According to transition-state theory on r²SCAN+rVV10, a lone Cu adatom on an Mg-doped Cu(111) surface (1/4 of top-layer sites substituted) (remark: not checked against measurements; the added element's arrangement is assumed) has a rate per path of hopping in the easiest direction (25 °C) of 19 s⁻¹, a rate per path of hopping in the easiest direction (100 °C) of 3900 s⁻¹, a rate per path of hopping in the easiest direction (250 °C) of 1.6e+06 s⁻¹ and a rate per path of hopping in the easiest direction (400 °C) of 4.7e+07 s⁻¹.